With r2SCAN, without spin-orbit coupling, over all directions, we obtain for tristrontium aluminate (Sr3Al2O6) (I4/mmm, #139) a me* of 0.68 m_0.